Simulation summary

KRbLaBiSe4 [#10] by HSE06 (remark: doubtful: it includes the strain energy of another functional's geometry) => energy of mixing from Rb2LaBiSe4 and K2LaBiSe4 in the P2/m structure 5.646 meV/atom